First-principles data

Crystal  Theory  Remark  Activation barrier from the separately adsorbed reactants [eV]
the reaction Al(CH3)2* + RhCl(CO)2* → Al(CH3)2Cl* + Rh(CO)2* on Rh(100)  rev-vdW-DF2  this method missed its lab check  0.34